DFT results

RPBE on r²SCAN+rVV10 geometries predicts that an MFM capacitor at V = 0 (film: Pca21 ZrO2 (001), both electrodes: RuO2 (100) with O termination) (8 cation planes thick, rutile RuO2 strained to fit the film, abrupt single-domain model, polarization counted from cubic fluorite, polarized from bottom to top, with one O moved from the film's outermost layer into the electrode at the bottom interface, one per 80 Å², neutral cell) (remark: the same calculation in r2SCAN+rVV10 missed its lab check; an electrode reconstructed; an energy is sensitive to spin; includes a change in the film far from the defect; the film's middle turned into the tetragonal phase) has an energy to move that O into the electrode of 4.20 eV. RPBE on r²SCAN+rVV10 geometries gives a short-circuited V(110)/Hf0.5Zr0.5O2(001)/V(110) capacitor with a polar Pca2_1 film (8 cation planes thick, ordered alloy, bcc V strained to fit the film, abrupt single-domain model, polarization counted from cubic fluorite, polarized from bottom to top, with one O moved from the film's outermost layer into the electrode at the bottom interface, one per 79 Å², neutral cell) (remark: the same calculation in r2SCAN+rVV10 missed its lab check) an energy to move that O into the electrode of 0.73 eV.